| crystal | functional | remark | rate per path of descending the step by exchange (25 °C) [s⁻¹] | rate per path of descending the step by exchange (100 °C) [s⁻¹] | rate per path of descending the step by exchange (250 °C) [s⁻¹] | rate per path of descending the step by exchange (400 °C) [s⁻¹] |
|---|---|---|---|---|---|---|
| single Pd adatom at a close-packed step on vicinal Rh(100) | transition-state theory on RPBE with PBEsol's prefactor | the same calculation in r2SCAN+rVV10 missed its lab check on barriers; the prefactor is assumed, and may be tenfold off | 1.3e-09 | 2.6e-05 | 2.0 | 1000 |